CsHg4P2As (P4/mmm)
functional: SevenNet-0+D3(BJ) (machine-learned potential)
formation energy: 0.1 eV per atom

MgRh2 (Fd-3m)
functional: vdW-DF-cx
remark: doubtful: it includes the strain energy of another functional's geometry
formation energy: -0.2 eV per atom

GaAl4As4Bi (I-4m2)
functional: LDA
formation energy: -0.3 eV per atom

CoIn2 intermetallic (I4/mcm)
functional: LDA
remark: doubtful: it includes the strain energy of another functional's geometry
formation energy: -0.1 eV per atom